DFT results

DD-r²SCAN run on 4H-SiC in P63mc, B on C's site next to a vacancy of Si, on the hexagonal site of C and the hexagonal site of Si, net spin 0 μB at charge +1 and 1 μB at charge 0 (remark: one charge is never the lowest (negative U); the same atoms are lower as another defect; the spin is unsure; it has rearranged away from the named sites; such values missed their lab check) finished: vertical emission energy if radiative (electron capture at charge +1) = 0.61 eV, vertical photoionization energy (electron release from charge 0) = 1.74 eV, vertical emission energy if radiative (hole capture at charge 0) = 1.76 eV, vertical photoionization energy (hole release from charge +1) = 2.89 eV
DFT-HSE06 run on α-Al2O3, platinum-for-aluminum substitution, M_tot = 2 μ_B at q = -1, M_tot = 1 μ_B at q = -2 (remark: one charge is never the lowest (negative U); such energies were too low in their lab check) finished: vertical emission energy if radiative (electron capture at charge -1) = 0.26 eV, vertical photoionization energy (electron release from charge -2) = 4.45 eV, vertical emission energy if radiative (hole capture at charge -2) = 3.67 eV, vertical photoionization energy (hole release from charge -1) = 7.85 eV
DFT-r2SCAN run on low quartz (SiO2), silver-for-silicon substitution, M_tot = 0 μ_B at q = -1, M_tot = 1 μ_B at q = -2 (remark: a lower electronic state was found; such energies were too low in their lab check) finished: vertical emission energy if radiative (electron capture at charge -1) = 1.40 eV, vertical photoionization energy (electron release from charge -2) = 3.73 eV, vertical emission energy if radiative (hole capture at charge -2) = 2.88 eV, vertical photoionization energy (hole release from charge -1) = 5.21 eV
HISS run on C in Fd-3m, Rh on C's site, net spin 0 μB at charge +1 and 1 μB at charge 0 (remark: such values missed their lab check) finished: vertical emission energy if radiative (electron capture at charge +1) = 2.51 eV, vertical photoionization energy (electron release from charge 0) = 3.21 eV, vertical emission energy if radiative (hole capture at charge 0) = 2.81 eV, vertical photoionization energy (hole release from charge +1) = 3.50 eV